First-principles data

- Al5TiW2 (space group P4/mmm), neutral Ti vacancy, supercell of 32 atoms: PBEsol density of states within about 0.4 eV of the Fermi level 0.545 states/eV per atom
- Co2Ni3Cu2 (space group I4mm): BEEF-vdW density of states within about 0.4 eV of the Fermi level 0.976 states/eV per atom, spin polarisation near the Fermi level -63.68 %, largest spin moment on one atom 1.708 μB
- Ag2Mg3Rh (space group P-3m1): BLYP density of states within about 0.4 eV of the Fermi level 0.332 states/eV per atom
- Ti8Ga4CN3 (space group P-3m1): r2SCAN density of states within about 0.4 eV of the Fermi level 0.406 states/eV per atom
- NbNi2Si2 (space group I4/mmm), Cu-on-Ni substitution, 1 of 10 replaced: HISS density of states within about 0.4 eV of the Fermi level 0.262 states/eV per atom
- Ge5Te6 (space group C2/m), Sb-on-Ge substitution (site 1 of 3), 1 of 15 replaced: HSE06 density of states within about 0.4 eV of the Fermi level 0.431 states/eV per atom
- Ag3Ni3Sn2 (space group Pmm2), neutral Ni vacancy (site 1 of 2), supercell of 32 atoms: HISS density of states within about 0.4 eV of the Fermi level 0.353 states/eV per atom
- Al2C2TaTi3 (space group P3m1), Nb-on-Ti substitution (site 2 of 3), 1 of 12 replaced: SOGGA density of states within about 0.4 eV of the Fermi level 0.363 states/eV per atom
- NbWSnS6, P substituting for S (next to 2 Nb and 1 W) in a sheet, 1 in 30: PBEsol density of states within about 0.4 eV of the Fermi level 0.349 states/eV per atom
- Ba2Pd6BAs (space group R-3m), C substituting for B, 1 in 4: r²SCAN+D3(BJ)-ATM density of states within about 0.4 eV of the Fermi level 0.477 states/eV per atom
- Au3Ga4IrLa2 (space group P-4m2): HISS density of states within about 0.4 eV of the Fermi level 0.403 states/eV per atom
- Na (space group Im-3m): HSE06 density of states within about 0.4 eV of the Fermi level 0.441 states/eV per atom
- NiO8V3 (space group C2), neutral O vacancy (site 1 of 4), supercell of 24 atoms: PBEsol density of states within about 0.4 eV of the Fermi level 0.381 states/eV per atom, spin polarisation near the Fermi level -80.05 %, net spin moment of the cell 2.001 μB, largest spin moment on one atom 1.143 μB
- Ba2TaO4 (space group I4/mmm), neutral Ta vacancy, 35-atom cell: PBEsol density of states within about 0.4 eV of the Fermi level 0.000 states/eV per atom
- L21 AlNbRu2, Ca-on-Nb substitution, 1 of 8 replaced: WC density of states within about 0.4 eV of the Fermi level 0.500 states/eV per atom
- HfWRuC (space group P-6m2), neutral H interstitial, 32-atom cell: r²SCAN+rVV10 density of states within about 0.4 eV of the Fermi level 0.469 states/eV per atom
- 2H-S2Ta (space group P63/mmc): rev-vdW-DF2 density of states within about 0.4 eV of the Fermi level 0.652 states/eV per atom
- ScRhGe (space group Pnma), Hf substituting for Sc, 1 in 8: r2SCAN density of states within about 0.4 eV of the Fermi level 0.439 states/eV per atom
- Pd (space group Fm-3m), Si substituting for Pd, 1 in 27: PBEsol density of states within about 0.4 eV of the Fermi level 1.461 states/eV per atom
- In3Y (space group C2/m), neutral Y vacancy (site 2 of 2), supercell of 36 atoms: r2SCAN density of states within about 0.4 eV of the Fermi level 0.420 states/eV per atom
- AuTi (space group P4/mmm): HLE17 density of states within about 0.4 eV of the Fermi level 1.386 states/eV per atom
- Nb2Pd9Bi (space group P4/mmm), neutral Nb vacancy, 24-atom cell: r²SCAN-L density of states within about 0.4 eV of the Fermi level 0.482 states/eV per atom
- FeRh4ZnSn2 (space group P4/mmm): BEEF-vdW density of states within about 0.4 eV of the Fermi level 0.613 states/eV per atom, spin polarisation near the Fermi level -52.43 %, largest spin moment on one atom 3.083 μB
- Hf3Zr4N7 (space group R3), P substituting for N (site 2 of 3), 1 in 14: r2SCAN density of states within about 0.4 eV of the Fermi level 0.333 states/eV per atom
- La2ZnGe (space group Fm-3m): AM05 density of states within about 0.4 eV of the Fermi level 0.685 states/eV per atom
- Al4Cu2Ti (space group R3m), Mo-on-Ti substitution, 1 of 4 replaced: HISS density of states within about 0.4 eV of the Fermi level 0.304 states/eV per atom
- BiO2Y2 (space group I4/mmm): r²SCAN+SOC density of states within about 0.4 eV of the Fermi level 0.133 states/eV per atom
- Mg2Pd3Si (space group R-3m), Ge-on-Si substitution, 1 of 4 replaced: r2SCAN density of states within about 0.4 eV of the Fermi level 0.243 states/eV per atom
- GaNi2O4 (space group I41/amd), Pt-on-Ni substitution, 1 of 8 replaced: r²SCAN+rVV10 density of states within about 0.4 eV of the Fermi level 0.309 states/eV per atom, spin polarisation near the Fermi level 70.11 %, net spin moment of the cell 12 μB, largest spin moment on one atom 1.609 μB
- HfZr3In4N8 (space group I4mm): BEEF-vdW density of states within about 0.4 eV of the Fermi level 0.186 states/eV per atom
- Ba3O9Sb2Y (space group P-3m1), neutral Ba vacancy (site 1 of 2), supercell of 30 atoms: r2SCAN density of states within about 0.4 eV of the Fermi level 0.008 states/eV per atom
- HfNi6Si4 (space group P-6m2), neutral H interstitial defect, supercell of 33 atoms: SG4 density of states within about 0.4 eV of the Fermi level 0.453 states/eV per atom